Simulation summary

tantalum gallium phosphide (TaGaP) (P-62m) by GGA-PBE (remark: doubtful: it includes the strain energy of another functional's geometry) => formation enthalpy -0.18 eV/atom
ordered PtGe0.125Si0.875 (Pm), biaxially strained by -2.4% in the (001) plane by GGA-PBE => a-axis lattice constant 5.879 Å, lattice constant b 3.549 Å, lattice constant c 11.69 Å, mass per unit volume 12.46 g/cm3, average nearest-neighbor distance 2.437 Å, smallest first-neighbour distance of silicon 2.406 Å
CrTaN2 (Cm) by GGA-PBEsol (remark: not the ground state) => magnetization M 0.43 μ_B/atom
Nb3VC3Si (P3m1) by GGA-PBE => formation enthalpy -0.57 eV/atom